With r2SCAN+rVV10, we obtain for a surface Ru atom (bonded to H and 9 Ru, and to Si of the adsorbate; 1.2 Å below the adsorbate-free surface's top heavy atom) beside intact adsorbed SiH3(NiPr2) on Ru(0001), with a quarter layer of O in hcp hollows (2×2) (coverage 0.99 per nm²) (remark: at best metastable, as a reacted form is lower) a d_Ru-H of 1.73 Å, a lower end of the Ru–Ru bond-length range of 2.59 Å, an upper end of the Ru–Ru bond-length range of 2.72 Å and a Ru(surface)-Si(adsorbate) bond distance of 2.95 Å.
With r2SCAN+rVV10, we obtain for a surface Ru atom (bonded to H, 6 Al and 4 Ru; level with the adsorbate-free surface's top heavy atom; one of 2 alike) beside intact adsorbed Ti(NMe2)4 on bare RuAl(110) surface (1.00 nm⁻² coverage) a d_Ru-H of 2.06 Å, a smallest bonded Ru–Al distance of 2.53 Å, a max. Ru-Al bond distance of 2.64 Å, a lower end of the Ru–Ru bond-length range of 2.96 Å and an upper end of the Ru–Ru bond-length range of 3.00 Å.